With r2SCAN, we obtain for MgGa2GeN4 in I-42m (temp. 300 K) a κ_L along a in a single 100 nm grain of 26 W/mK, an intragrain lattice thermal conductivity along b for a grain size of 100 nm of 26 W/mK and a lattice thermal conductivity along the c axis within a single 100 nm grain of 27 W/mK. Calculations on Ag6SiO4(SO4) in I41/amd (temp. 300 K) with r2SCAN yield a κ_L along a in a single 100 nm grain of 1.1 W/mK, an intragrain lattice thermal conductivity along b for a grain size of 100 nm of 1.1 W/mK and a lattice thermal conductivity along the c axis within a single 100 nm grain of 1.3 W/mK. Calculations on YOF in Pnma (temp. 300 K) with r2SCAN yield a κ_L along a in a single 100 nm grain of 5.1 W/mK, an intragrain lattice thermal conductivity along b for a grain size of 100 nm of 6.3 W/mK and a lattice thermal conductivity along the c axis within a single 100 nm grain of 5.8 W/mK. With r²SCAN+rVV10, we obtain for Ag2AlTe3 in Cc (at 300 K) (remark: metallic, and in good metals electrons carry most of the heat; the lattice part leaves out scattering by electrons, so may be too high) a κ_L along a in a single 100 nm grain of 0.81 W/mK, an intragrain lattice thermal conductivity along b for a grain size of 100 nm of 0.80 W/mK and a lattice thermal conductivity along the c axis within a single 100 nm grain of 0.93 W/mK.